Simulation summary

compound, symmetry, system, theory, computed smallest direct gap [eV], observed
GaIn3SSe3, #156, under biaxial strain of +1.5% in the (0001) plane, HSE06@PBE, 0.791, -
cadmium zinc oxide CdZnO2, #156, uniaxially strained by -1% along [0001], DFT-HSE06, 1.253, -
Pb2ZrSnO6, Fm-3m, -, mBJ, 3.704, -
Pb2ZrTiO6 (lead zirconate titanate 50/50), #99, -, GW (G0W0 from PBE), 3.580, -
AsGa2P, #156, -, GW (G0W0 from PBE), 1.321, "GaP0.5As0.5 (alloy, F-43m): smallest direct gap 2.04 eV (polycrystal, 1e+17 carriers per cm³, 300 K, electroreflectance)"
lanthanum scandium aluminum oxide La2ScAlO6, #123, -, DFT-PBE, 2.802, -
K2ZrO3, Pnma, +6.75% shear strain between [001] and [010], DFT-PBEsol, 3.759, -
scandium tantalum niobium oxide Sc2TaNbO8, #3, -, LAK, 4.304, -